First-principles data

Ni1 O8 Ta2 Zn2 [C2/c]
functional: PBE+U
a: 19.23 Å
b: 5.916 Å
c: 5.268 Å
β (conventional cell): 90.20 °

WSeS [P-3m1], +1.2% uniaxial strain along [1-100]
functional: PBE+D3(BJ)
a: 3.242 Å
c: 24.89 Å
D_calc: 8.707 g/cm^3
average nearest-neighbor distance ⟨dNN⟩: 2.473 Å
shortest S–neighbor distance in the first coordination shell: 2.420 Å
distance from S to its farthest first-shell neighbor: 2.431 Å

S1 Se1 Zn2 [P3m1]
functional: r2SCAN
a: 3.901 Å
c: 12.82 Å
D_calc: 4.752 g/cm^3
average nearest-neighbor distance ⟨dNN⟩: 2.372 Å
shortest Se–neighbor distance in the first coordination shell: 2.420 Å
distance from Se to its farthest first-shell neighbor: 2.456 Å

Au1 Co1 O3 [Cmcm]
functional: PBE+U
a: 3.429 Å
b: 5.727 Å
c: 12.24 Å

L10 NiZn [P4/mmm], +1% biaxial strain in the (001) plane
functional: PBE
a: 2.738 Å
c: 3.240 Å
D_calc: 8.482 g/cm^3
average nearest-neighbor distance ⟨dNN⟩: 2.524 Å
shortest Ni–neighbor distance in the first coordination shell: 2.524 Å
distance from Ni to its farthest first-shell neighbor: 2.738 Å
lab value: unstrained NiZn (L1_0, P4/mmm): a = 2.73, c = 3.19 Å

Hf1 O4 Ti1 [P2_1/c]
functional: PBE
a: 5.665 Å
b: 4.785 Å
c: 5.681 Å
D_calc: 6.828 g/cm^3
average nearest-neighbor distance ⟨dNN⟩: 1.989 Å
β (conventional cell): 113.5 °
lab value: Hf1 O4 Ti1 (Pbcn): density 7.21 g/cm³

ScAlO3 [R3c], +1.6% biaxial strain in the (0001) plane
functional: PBEsol
a: 5.148 Å
c: 13.01 Å
D_calc: 4.003 g/cm^3
average nearest-neighbor distance ⟨dNN⟩: 1.931 Å
shortest O–neighbor distance in the first coordination shell: 1.895 Å
distance from O to its farthest first-shell neighbor: 2.202 Å
lab value: unstrained ScAlO3 (perovskite, Pnma): density 4.28 g/cm³

Cu3 P1 Sb1 [P3m1], at 2 GPa
functional: PBEsol
a: 3.690 Å
c: 6.613 Å
D_calc: 7.313 g/cm^3
average nearest-neighbor distance ⟨dNN⟩: 2.363 Å
average first-shell bond length around the Cu site: 2.478 Å

Co6 Mo1 Ta1 [P-6m2], -2.25% biaxial strain in the (0001) plane
functional: PBEsol
a: 4.955 Å
c: 4.119 Å
D_calc: 11.96 g/cm^3
average nearest-neighbor distance ⟨dNN⟩: 2.407 Å
shortest Ta–neighbor distance in the first coordination shell: 2.478 Å
distance from Ta to its farthest first-shell neighbor: 2.547 Å

Cr3 Mo4 N8 Ti1 [P3m1], -1.5% biaxial strain in the (0001) plane
functional: r2SCAN
a: 2.765 Å
c: 21.95 Å
D_calc: 7.997 g/cm^3
average nearest-neighbor distance ⟨dNN⟩: 2.081 Å
shortest Ti–neighbor distance in the first coordination shell: 2.123 Å
distance from Ti to its farthest first-shell neighbor: 2.130 Å

Al1 As2 In5 Sb4 [P3m1]
functional: PBE
a: 4.536 Å
c: 22.25 Å
D_calc: 5.187 g/cm^3
average nearest-neighbor distance ⟨dNN⟩: 2.736 Å

As2 Co1 Na2 Ni1 [P-4m2], -2.25% biaxial strain in the (110) plane
functional: PBE
a: 3.946 Å
c: 6.755 Å
D_calc: 4.951 g/cm^3
average nearest-neighbor distance ⟨dNN⟩: 2.559 Å
shortest Ni–neighbor distance in the first coordination shell: 2.373 Å
distance from Ni to its farthest first-shell neighbor: 2.373 Å